First-principles data

Q: What does transition-state theory on optB88-vdW//r²SCAN+rVV10 give for the reaction [C4H11O3Si]* + Mo(CO)6 → [C4H11O3Si]Mo(CO)5* + CO at a full inhibitor layer of butyltrihydroxysilane (bound by Si(nBu)(OH)3 → SiC4H11O3* + ½ H2; 5.6 per nm²), less one molecule per cell, on clean TiN(100) (surface cell area 1.78 nm², p = 10 Pa) (remark: not checked against measurements; a higher saddle may lie on the way; a structure isn't fully relaxed; from a constrained structure, not a true saddle; with estimated vibrations)?
A: The log10(k_rev/s⁻¹) at 250 °C is 3.7 and the log10 γ (γ = reaction probability per collision) at 250 °C is -27.7.